{"compound": "Sc2Mo3O12", "space_group": "No. 167", "system": "H interstitial", "method": "the study of a defect (r²SCAN, against HSE06's band edges)", "mid-gap defect formation energy in the most favourable chemical-potential limit [eV]": 0.26}
{"compound": "wurtzite BeTe", "system": "Ag on the Be site", "method": "the study of a defect (r²SCAN, against HSE06's band edges, with one trapped carrier's self-interaction removed)", "mid-gap defect formation energy in the most favourable chemical-potential limit [eV]": -0.02}
{"compound": "Cu2MgGeO4", "space_group": "No. 13", "system": "H interstitial", "method": "the study of a defect (r²SCAN, against HSE06's band edges)", "mid-gap defect formation energy in the most favourable chemical-potential limit [eV]": 1.65}
{"compound": "InAl3P4", "space_group": "No. 31", "system": "Si on the P site", "method": "the study of a defect (r²SCAN, against HSE06's band edges)", "mid-gap defect formation energy in the most favourable chemical-potential limit [eV]": 1.47}
{"compound": "ZnSc2Se4", "space_group": "Pnma", "system": "interstitial H", "method": "the study of a defect (r²SCAN+rVV10, against HSE06's band edges)", "mid-gap defect formation energy in the most favourable chemical-potential limit [eV]": 1.77}
{"compound": "tetradymite (Bi2Te2S)", "space_group": "No. 166", "system": "H interstitial", "method": "the study of a defect (r²SCAN+rVV10, against HSE06's band edges)", "mid-gap defect formation energy in the most favourable chemical-potential limit [eV]": 1.39}
{"compound": "NiHfS2", "space_group": "No. 156", "system": "H interstitial", "method": "the study of a defect (r²SCAN, against HSE06's band edges)", "mid-gap defect formation energy in the most favourable chemical-potential limit [eV]": 1.58}
{"compound": "spinel CdGa2O4", "space_group": "No. 227", "system": "H interstitial", "method": "the study of a defect (r²SCAN, against HSE06's band edges)", "mid-gap defect formation energy in the most favourable chemical-potential limit [eV]": 0.29}